1. BN in F-43m, Mg on B's site next to Mg on B's site, charge 0, spin 1, about C2v symmetry, nucleus: B with 4 N at 1.47 to 1.59 Å, 1.47 Å from the atom with the most spin, mean of 2 alike: r2SCAN on HSE06 geometries (remark: probably depends on the cell's size; in a test radical the isotropic part was over 25% off the all-electron value) isotropic ¹¹B hyperfine coupling constant -10.2 MHz, ¹¹B anisotropic hyperfine constant b (A∥ = a + 2b) 0.98 MHz